| Crystal | Case | Theory | Remark | Core-level In 3d binding-energy shift (relative to its element's mean in the defect-free film) [eV] |
|---|---|---|---|---|
| low-density amorphous InGaZnO4 (5.24 g/cm³) | In atom (neighbours O at 2.07, 2.14, 2.16, 2.20, 2.28 and 2.60 Å; nearest metal Ga at 2.88 Å; 3.92 Å from the defect) at an O vacancy (charge +2; the missing O was bonded to 1 In, 1 Ga and 1 Zn; nearest metals Zn at 2.2 Å, Ga at 3.0 Å, Zn at 3.4 Å, In at 3.4 Å and Zn at 3.4 Å) | HSE06 ΔSCF on r²SCAN geometries | not checked against measurements; a learned potential made the glass; the structure isn't a minimum in HSE06; includes a lasting rearrangement of the glass; without the cell's charged background, about 0.2 eV higher per unit of positive charge | 0.36 |
| amorphous In-Zn oxide (In:Zn = 1:1) | In atom (with a share of the trapped electrons; neighbours O at 2.11, 2.14, 2.26 and 2.46 Å; nearest metal In at 2.83 Å; 1.69 Å from the defect) at an O vacancy holding one H (charge -1; as H on metal; the missing O was bonded to 3 In and 1 Zn; nearest metals In at 1.7 Å, In at 2.3 Å, In at 2.5 Å, In at 2.5 Å and Zn at 3.5 Å) | r²SCAN ΔSCF | not checked against measurements; a learned potential made the glass; it may ionize in a larger cell; metals trap two of the electrons, and in HSE06 such forms are almost never as stable as charge +1; without the cell's charged background, about 0.2 eV higher per unit of positive charge | -0.57 |